- (2×2)-O_hcp/Ru(0001) at θ_O = 0.25, C atom (bonded to 3 H and O; one of 3 alike) of intact adsorbed Si(nPr)(OMe)3, adsorption density 0.57 nm⁻²: PBEsol ΔSCF on r2SCAN+rVV10 geometries (remark: its lab check passed, but had no case like this) C 1s core-level binding energy (CLBE, Fermi-level reference, aligned to one measured peak) 286.10 eV
- β-PbF₂ (111) surface, reaction Pb* + 2 F* + 2 C2H6(g) → Pb vacancy + Pb(C2H5)2(g) + 2 HF(g) at a top Pb atom (originally bonded to 7 F), 1.35 nm² supercell: rev-vdW-DF2//r2SCAN+rVV10 (remark: r2SCAN+rVV10 missed its lab check on which materials etch; may include a rearrangement of the surface; the vacancy's form may be peculiar to r2SCAN+rVV10) total reaction energy per atom removed 6.46 eV
- cubic scandium oxide (space group Ia3̄), Zr_Sc–N_O center, most favourable atomic arrangement for each defect charge: r2SCAN (remark: not checked against measurements) minimum principal component of the elastic dipole tensor, charge state -2, Fermi level at the valence band maximum (positive for expansion) 7.8 eV, P_2 (principal elastic dipole components ordered P_1 ≤ P_2 ≤ P_3, positive = expansive), q = -2, E_F = E_VBM 11.1 eV, most positive principal value of the elastic dipole tensor for charge state -2, Fermi level pinned at the VBM (positive for an expansive defect) 14.3 eV
- amorphous Ga-Zn oxide (Ga:Zn = 1:2), O atom (bonded to 2 Ga and 1 Zn at 1.83 to 1.91 Å), defect-free, quenched sample 5: r2SCAN with semicore states (remark: such values missed their lab check; a learned potential made the glass) nuclear quadrupole coupling constant C_Q of ¹⁷O 5.84 MHz
- V_N near the SiO₂/GaN interface on the polar faces of GaN, 5.9 Å into the GaN from interface 2, the N face, (000-1), of GaN against SiO2, total charge +1, reaction: the N vacancy + H2 → 2 H on its cations: r2SCAN + harmonic transition-state theory (remark: one path at one site in one model; the H2 is bound to the site; only H's modes are counted; no tunnelling; not checked against measurements) hydrogen/deuterium rate ratio of the back reaction at 125 °C 1.4, hydrogen/deuterium rate ratio of the back reaction at 400 °C 1.4
- m-hafnium oxide, Sn_Hf–C_O center, charge +1, spin 1/2, on the O site with 3 Hf at a mean 2.08 Å, about C1 symmetry, nucleus: Sn with 5 O at 2.06 to 2.19 Å and 1 C at 2.14 Å, part of the defect, 2.14 Å from the atom with the most spin: HSE06 (remark: this charge is never the stable one) N↑ − N↓ in the atom's Voronoi cell -0.007 electrons, s-projected spin magnetization within the atom's PAW sphere -0.015 electrons, l = 1 component of the spin population in the atom's PAW sphere -0.005 electrons, d-projected spin magnetization within the atom's PAW sphere 0.004 electrons, f-projected spin magnetization within the atom's PAW sphere 0.003 electrons
- amorphous In-Ga-Zn-O (In:Ga:Zn = 10:1:1), Ga atom (bonded to 4 O; 3.06 Å from the defect) at two interstitial H from a split H2 (charge 0; as one H on metal and a hydroxyl; the metals nearest to either H are In at 1.9 Å, In at 2.0 Å, In at 2.5 Å, In at 2.6 Å and In at 2.7 Å): r2SCAN (remark: not checked against measurements; a learned potential made the glass; with the core hole its sign may differ) Ga 1s XPS binding energy shift (initial-state approximation) referenced to the mean of all Ga sites in the defect-free film 0.08 eV, Ga 1s BE shift (initial state only, same atom, defective minus pristine) 0.03 eV
- amorphous indium gallium oxide with an atomic In:Ga ratio of 1:2, O atom (neighbours Ga at 1.86 Å (which has 6 O), Ga at 1.96 Å (6 O), In at 2.10 Å (6 O), Ga at 2.16 Å (5 O)), quenched structure 1, no defects, broadening of 1 eV, energy axis shifted so the ZnO peak matches experiment: r2SCAN with a full core hole (remark: not checked against measurements; a learned potential made the glass) σ_peak (O K-edge absorption, 1st of 3 peaks) 0.89 Mb, O K-edge XAS peak cross-section (peak 2 of 3) 0.95 Mb, absolute height of the 3rd of 3 oxygen K-edge absorption peaks 0.70 Mb